Calculated properties

- Ta3Rh5 [Cmmm]: BEEF-vdW elastic-constant Debye temperature TD 334.4 K
- AlB₄As₅ [R3m]: PBEsol elastic-constant Debye temperature TD 517.9 K